Calculated properties

We ran r2SCAN+rVV10 on a (1 1 0)-oriented surface of LiPdTe (F-43m) and found that its work function is 4.5 eV.
We ran DFT-PBE on the (011) surface of NbPS (Immm) and found that its surface energy is 0.3 J/m².
When scheelite CaWO4 is calculated with G0W0 from r2SCAN, the calculated excess of the least direct gap over the band gap by G0W0, before the exciton is 0.00 eV.
When LiPO3 (R3c) is calculated with DFT-r2SCAN, the hole self-trapping energy is 0.67 eV and the depth of the self-trapped hole's level is 2.15 eV.
When phosphorus-doped CdTe containing 50 mol% ZnTe, with a dopant concentration of 10^18 cm⁻³, after growth in 10^−1 bar of hydrogen at 650 °C and anion share 0.8 followed by annealing at 400 °C is calculated with VASP (PBEsol) (remark: in holes, at the solubility limit), the log10 of the doping limit per cm³ is 18.54.
When Si(001) + 1 As + 2 Cl + 2 H (structure 774663) is calculated with our DFT code (PBEsol), the energy from the start is -0.78 eV.
When Nb4PtSiSb2 (I4/mcm) is calculated with DFT-r2SCAN, the magnetic moment is 0.0 μB per atom.
When CsLaSeS (P3m1) is calculated with r2SCAN+rVV10, the formation energy is -2.1 eV per atom.
When a (1 1 0)-oriented surface of Ag11Sb (Cmcm) is calculated with DFT-r2SCAN, the work function is 4.2 eV.
We ran PBEsol against the same structure on β-Li3N (compare: structure) and found that its energy in PBEsol above the lower structure in its try's report is 0.0 meV per atom.
When the C impurity in Al18Ga30N48 strained by +2% is calculated with HSE (32% exact exchange), the energy over the unstrained binaries is 14 meV per cation.
We ran DFT-PBE on YThN2 (R-3m) and found that its density is 8.99 g/cm³, its cohesive energy is 6.86 eV/atom and its states at Fermi level is 0.29 per eV per atom.
We ran DFT-HSE06 on Cd2OCl2 (P-3m1) and found that its calculated least direct gap is 2.52 eV.
We ran DFT-PBE on Cs3Ba5Au10Sn2 (R-3m) and found that its volume is 38 Å³ per atom.
We ran r2SCAN+rVV10 on ThIF3 (Pnma) and found that its formation energy is -3.7 eV per atom.
We ran r2SCAN+D4 on HfNCl (P4/nmm) and found that its density is 5.52 g/cm³.
When PrPd2Au3 (Imm2) is calculated with DFT-r2SCAN (remark: 4f moments left out), the magnetic moment is 0.0 μB per atom.
We ran DFT-HSE06 on KNO2 (Imm2) and found that its calculated band gap is 4.5 eV.
When GaSe co-doped with 10^18.2 cm⁻³ Cd and 10^20.5 cm⁻³ Te and grown at 900 °C with an anion share of 1 is calculated with VASP (PBEsol with hybrid band edges) (remark: in holes, at the solubility limit), the log10 of the doping limit per cm³ is 16.56.
We ran DFT-r2SCAN on Y2O2(SO4) (I-42m) and found that its magnetic moment is 0.0 μB per atom.
When CdI (C2/m) is calculated with r2SCAN+D4, the calculated excess of a free layer's least direct gap over its band gap is 0.23 eV, the depth of a free layer's highest filled level below the vacuum's is 5.59 eV, the step in the vacuum level across a free layer is 0.00 eV, the calculated excess of a free layer's band gap over the crystal's is 0.36 eV and the net moment of a free layer is 0 μB per nm².
When B1 PbTe is calculated with DFT-HSE06, the calculated least direct gap is 1.15 eV. In the lab, it shows a smallest direct gap of 0.32 eV (rocksalt, 300 K, direct).
When a (1 1 0)-oriented surface of L12 PaIr3 is calculated with DFT-PBE, the surface energy is 2.4 J/m².
When AcMgI (P-3m1) is calculated with vdW-DF-cx, the largest atomic moment is 0.13 μB, the magnetisation is 0.05 T, the size of the spin polarisation at Fermi level is 6 % and the lead of parallel spins over the best other order is 11.9 meV per magnetic atom.
When MoS2: monolayer MoS2 with 1 H added and 3 Mo removed, structure ede6c4 is calculated with our DFT code (PBEsol), the energy from the start is -2.46 eV.
When a (1 1 1)-oriented surface of LaB2C2 (P4/mbm) is calculated with r2SCAN+rVV10, the surface energy is 1.8 J/m².
We ran DFT-PBEsol on Th3Cu4Sn4 (Immm) and found that its density is 10.08 g/cm³ and its states at Fermi level is 0.38 per eV per atom.
When K3YF6 (P21/c) is calculated with DFT-r2SCAN, the formation energy is -3.6 eV per atom.
When BaRu2B2 (Fddd) is calculated with DFT-r2SCAN, the density is 7.51 g/cm³, the energy above competing phases is 111 meV/atom, the cohesive energy is 5.65 eV/atom and the states at Fermi level is 0.36 per eV per atom.
We ran DFT-r2SCAN on Ca19CrS20 (P21) and found that its volume is 23 Å³ per atom.
When a (0 1 0)-oriented surface of Li2BaGe (Pmmn) is calculated with DFT-PBE, the surface energy is 0.5 J/m².
When a (0 1 0)-oriented surface of Pr3PtP2 (Cmcm) is calculated with RPBE, the adsorption energy of H by RPBE is -0.38 eV, the adsorption energy of CH3 by RPBE is 0.81 eV and the adsorption energy of H less that of CH3 by RPBE is -1.19 eV.